Calculated properties

A (101) slab of tetragonal hafnium palladium indium antimonide (Hf2Pd2InSb) [I-42d, No. 122] (terminated by Pd over HfSb and, on the other side, terminated by HfSb over Pd) was studied in r2SCAN, where its average surface energy equals 1.70 J/m² and its average tensile surface stress (τ_11 + τ_22)/2 equals 1.2 N/m.

A (110) slab of orthorhombic InAgTeSe [I2_12_12_1, No. 24] (terminated by AgInSe2 over AgInTe2 and, on the other side, terminated by AgInTe2 over AgInSe2) was studied in r2SCAN+rVV10, where its average surface energy equals 0.41 J/m² and its average tensile surface stress (τ_11 + τ_22)/2 equals 0.6 N/m.

Within r2SCAN, a (001) slab of tetragonal manganese nitride (Mn8N) [I4/mmm, No. 139] (terminated by Mn over 2 Mn and, on the other side, terminated by Mn4N over Mn) is found to have an average surface energy of 1.58 J/m² and an average tensile surface stress (τ_11 + τ_22)/2 of 1.4 N/m.

A (100) slab of cubic lithium gold germanide (Li2AuGe) [F-43m, No. 216] (terminated by LiGe over LiAu and, on the other side, terminated by LiAu over LiGe) was studied in r2SCAN, where its average surface energy equals 0.98 J/m² and its average tensile surface stress (τ_11 + τ_22)/2 equals 0.6 N/m.